optB88-vdW run on W2TiSi2C5 [P3m1], neutral W vacancy (site 1 of 2), 40-atom cell, from the pure elements (remark: doubtful: it includes the strain energy of another functional's geometry) finished: defect formation energy = 2.2 eV
PBEsol run on IrIn5 [I4/mcm, no. 140], neutral B in an interstitial position (B_i), 24-atom supercell, Ir-rich conditions (remark: doubtful) finished: defect formation energy = 1.8 eV
r²SCAN run on RbAg3Se2 [P-3m1, no. 164], neutral Ag self-interstitial (Ag_i), 36-atom simulation cell, with respect to the elemental phases finished: defect formation energy = 1.5 eV
mBEEF run on GaGe2Sb [I-42d], neutral Sb vacancy, 32-atom cell, from the pure elements (remark: doubtful: it includes the strain energy of another functional's geometry) finished: defect formation energy = 3.4 eV
r2SCAN+D3(BJ) run on Ag9BS6 [P1, no. 1], neutral S-site vacancy (V_S) (site 6 of 6), 32-atom simulation cell, with respect to the elemental phases finished: defect formation energy = 1.3 eV
rVV10 run on WMo2VTe8 [P3m1, no. 156], neutral Mo-site vacancy (v_Mo) (site 1 of 2), 36-atom simulation cell, with respect to the elemental phases finished: defect formation energy = 3.1 eV
LDA run on MgTaIr2 [P4/mmm], neutral Ta-on-Ir antisite, 32-atom cell, from the pure elements (remark: doubtful: it includes the strain energy of another functional's geometry) finished: defect formation energy = 2.0 eV
PET-OMat-S (machine-learned potential) run on HfZr2Pd [P4/mmm, no. 123], neutral Hf-site vacancy (V_Hf), 32-atom simulation cell, with respect to the elemental phases finished: defect formation energy = 2.7 eV
BEEF-vdW run on Al8PAs5Sb2 [Cm], neutral Al vacancy (site 4 of 8), 32-atom cell, from the pure elements (remark: doubtful: it includes the strain energy of another functional's geometry) finished: defect formation energy = 2.6 eV
r²SCAN run on BaSrPd2Ga2 [P-3m1, no. 164], neutral Ga-site vacancy (V_Ga), 24-atom simulation cell, with respect to the elemental phases finished: defect formation energy = 1.1 eV
r²SCAN run on CdZn5S5Se [Cm, no. 8], neutral Zn-site vacancy (V_Zn) (site 4 of 5), 36-atom simulation cell, with respect to the elemental phases finished: defect formation energy = 4.5 eV
PBEsol run on HgZn4S2Te3 [Cm, no. 8], neutral S-site vacancy (V_S) (next to 4 Zn), 30-atom simulation cell, with respect to the elemental phases finished: defect formation energy = 3.4 eV
PBEsol run on In2GaAs3 [Pm], neutral In vacancy (site 2 of 4), 24-atom cell, from the pure elements (remark: doubtful) finished: defect formation energy = 3.1 eV
r2SCAN+SOC run on BaCuSi [P2_13, no. 198], neutral antisite Cu on the Si sublattice (Cu_Si), 24-atom simulation cell, with respect to the elemental phases (remark: doubtful: it includes the strain energy of another functional's geometry) finished: defect formation energy = 0.9 eV
r²SCAN run on Zr2Ti2VN5 [I4mm, no. 107], neutral N-site vacancy (v_N) (next to 2 Ti and 4 Zr), 50-atom simulation cell, with respect to the elemental phases finished: defect formation energy = 3.0 eV
LDA run on AgIn5S4Se4 [P-42m, no. 111], neutral In-site vacancy (V_In) (next to 4 S), 28-atom simulation cell, with respect to the elemental phases (remark: doubtful: it includes the strain energy of another functional's geometry) finished: defect formation energy = 3.8 eV
PET-OMat-S (machine-learned potential) run on Y2FeZnC [P4/mmm, no. 123], neutral C-site vacancy (V_C), 30-atom simulation cell, with respect to the elemental phases finished: defect formation energy = 1.8 eV
PET-OMat-S (machine-learned potential) run on In3GaSe2S2 [P3m1, no. 156], neutral In-site vacancy (V_In) (site 2 of 6), 48-atom simulation cell, with respect to the elemental phases (remark: doubtful: it includes the strain energy of another functional's geometry) finished: defect formation energy = 1.7 eV
HSE06 run on NiGeP3 [Cc, no. 9], neutral B in an interstitial position (B_i), 30-atom simulation cell, with respect to the elemental phases (remark: doubtful: it includes the strain energy of another functional's geometry) finished: defect formation energy = 2.2 eV
PBEsol run on Hf2Ta2C3N [Pmmm], neutral Ta vacancy, 32-atom cell, from the pure elements finished: defect formation energy = 4.4 eV
HSE06 run on Zr3FeAl3Si2 [P31m], neutral Fe-on-Zr antisite, 27-atom cell, from the pure elements (remark: doubtful: it includes the strain energy of another functional's geometry) finished: defect formation energy = 1.2 eV
r²SCAN run on rubidium nickel tribromide [P6_3/mmc, no. 194], neutral F in an interstitial position (F_i), 30-atom simulation cell, with respect to the elemental phases (remark: not the ground state) finished: defect formation energy = -0.4 eV
r2SCAN+rVV10 run on CsKAgSb [P21/m], neutral Ag-on-K antisite, 32-atom cell, from the pure elements finished: defect formation energy = 1.6 eV
PET-OMAD-S (machine-learned potential) run on Mg2Pb5S4Se3 [R3m, no. 160], neutral Se self-interstitial (Se_i), 42-atom simulation cell, with respect to the elemental phases finished: defect formation energy = 1.6 eV
SCAN+rVV10 run on PbCd7S8 [Amm2, no. 38], neutral Cd-site vacancy (V_Cd) (site 3 of 4), 32-atom simulation cell, with respect to the elemental phases (remark: doubtful: it includes the strain energy of another functional's geometry) finished: defect formation energy = 2.9 eV
PET-OMat-S (machine-learned potential) run on Ag2Cu3NiSn2 [Pmm2, no. 25], neutral antisite Ni on the Ag sublattice (Ni_Ag), 32-atom simulation cell, with respect to the elemental phases finished: defect formation energy = -0.3 eV
r²SCAN run on In4AlPSb4 [Cm, no. 8], neutral In-site vacancy (V_In) (site 3 of 4), 30-atom simulation cell, with respect to the elemental phases (remark: doubtful) finished: defect formation energy = 2.6 eV
TM run on Pd3NiSb8 [R-3], neutral C interstitial, 24-atom cell, from the pure elements (remark: doubtful: it includes the strain energy of another functional's geometry) finished: defect formation energy = 3.4 eV
r2SCAN+rVV10 run on TeSe2, neutral Se-site vacancy (V_Se) in a sheet, 36-atom supercell, Se-rich conditions (remark: doubtful: it includes the strain energy of another functional's geometry) finished: defect formation energy = 0.4 eV
HSE06 run on LiLaC2O6 [C2/c, no. 15], neutral antisite Li on the La sublattice (Li_La), 40-atom simulation cell, with respect to the elemental phases (remark: doubtful: it includes the strain energy of another functional's geometry) finished: defect formation energy = 10.6 eV
HSE06 run on Zr4RuPd [P4/mmm, no. 123], neutral Zr-site vacancy (V_Zr) (13-fold site), 24-atom simulation cell, with respect to the elemental phases (remark: doubtful: it includes the strain energy of another functional's geometry) finished: defect formation energy = 4.3 eV
LDA run on In7GaTe2Se6 [P3m1], neutral In vacancy (site 6 of 7), 48-atom cell, from the pure elements (remark: doubtful: it includes the strain energy of another functional's geometry) finished: defect formation energy = 2.5 eV